Simulation summary

Task: estimate the HSE06 result for Sb substituting for Nb in TiNbCN (space group I41md) (1 in 8).
Answer: density of states within about 0.4 eV of the Fermi level 0.240 states/eV per atom

Task: estimate the BEEF-vdW result for a (10-10)-oriented surface of Ga3ZnSc3Ge2 (space group #189) (slab thickness = 17.6 Å).
Answer: density of states within about 0.2 eV of the Fermi level 0.470 states/eV per atom

Task: estimate the PBEsol+SOC result for Mg9Si5 (space group P63/m).
Answer: density of states within about 0.4 eV of the Fermi level 0.128 states/eV per atom

Task: estimate the HSE06 result for a (100)-oriented surface of CuPd6As (space group #139) (slab thickness = 8.1 Å) (remark: doubtful: it includes the strain energy of another functional's geometry).
Answer: surface energy 1.23 J/m2

Task: estimate the AM05 result for Mo substituting for Ti (next to 3 Ni and 11 Ti) in Ti13Ni2 (space group P-1) (3.85% Mo).
Answer: density of states within about 0.4 eV of the Fermi level 1.333 states/eV per atom

Q: What does HSE06 give for a neutral Ga-on-Ni antisite (site 2 of 3) in La2Ni4GaSi3 (space group P-4m2) (30-atom cell)?
A: The density of states within about 0.4 eV of the Fermi level is 0.446 states/eV per atom.

Q: What does PBEsol give for a neutral O vacancy in ZnPrSbO (space group #129) (pure-element reservoirs, 32-atom supercell)?
A: The formation energy is 5.50 eV.

Q: What does HSE06 give for a (010)-oriented surface of TiZrTe3 (space group #11) (slab thickness = 7.6 Å) (remark: doubtful: it includes the strain energy of another functional's geometry)?
A: The surface energy is 0.62 J/m2.

Q: What does r²SCAN give for a (110)-oriented surface of MoWTaSi6 (space group #107) (slab thickness = 4.5 Å)?
A: The work function is 4.44 eV.

Task: estimate the HSEsol result for a Fe atom occupying a vanadium lattice site in D022 Pd3V (sublattice concentration 1/8) (remark: doubtful: the cell isn't fully relaxed).
Answer: density of states within about 0.4 eV of the Fermi level 0.460 states/eV per atom, spin polarisation near the Fermi level 8.67 %, net spin moment of the cell 14.4 μB and largest spin moment on one atom 3.761 μB

Task: estimate the r²SCAN result for the neutral H interstitial in KAt (space group #225) (32 atoms/cell).
Answer: largest shift of a host atom 0.059 Å

Q: What does r²SCAN+SOC give for Sn2LaLi (space group #63)?
A: The density of states within about 0.4 eV of the Fermi level is 0.275 states/eV per atom.

Q: What does HSE06 give for VPO4F (space group C2/c)?
A: The theoretical gap between filled and empty levels is 2.834 eV and the largest spin moment on one atom is 0.995 μB.

Q: What does r²SCAN+rVV10 give for ordered ScTe0.25Se0.75 (space group #47)?
A: The density of states within about 0.4 eV of the Fermi level is 0.628 states/eV per atom.

Q: What does PBEsol give for the (001) surface of Pt3Cu4 (space group C2/m) (12.2 Å film)?
A: The work function is 4.94 eV.

Task: estimate the optB88-vdW result for a Ga atom occupying a Pt lattice site in Zn7Pt (space group #225) (sublattice concentration 1/4) (remark: doubtful: it includes the strain energy of another functional's geometry).
Answer: substitution energy 1.48 eV